Computed values

Ir₂CuZn₄ (space group Cmmm, orthorhombic), using the Ir₂AuZn₄ cell parameters by r2SCAN -> e-ph coupling constant 0.196, electron MFP at 300 K 20.65 nm
PbGe₃Si₆ (space group Imm2, orthorhombic) by PBEsol -> V/N 22.4 A^3/atom
Cs₂O₈IBr (space group I4̄m2, tetragonal), +0.5% (001) biaxial strain by LDA -> calculated lowest direct band-gap energy E_dir 2.638 eV
Ca₄TeSeF₄ (space group Cmmm, orthorhombic), +2% (001) biaxial strain by r2SCAN -> total energy per atom referenced to zero strain 4.761 meV per atom, average in-plane stress (tensile positive) 2.000 GPa